Benchmark for Ce7Ni3 (P63mc)

### Band gap
| source | value | notes |
|---|---|---|
| lab | 0 eV | Th7Fe3 type, a metal, no gap |
| DFT-r2SCAN | 0.00 eV | calculated |

### Bulk modulus
| source | value | notes |
|---|---|---|
| lab | 24.6 GPa | 298 K |
| PET-OMat, Reuss's bound at 300 K, on a structure that the potential relaxed and DFT didn't | 42.7 GPa | calculated |
| revPBE | 39.8 GPa | calculated |
| BLYP | 33.4 GPa | calculated |
| RPBE | 30.1 GPa | calculated |
| DFT-PBE | 51.2 GPa | calculated |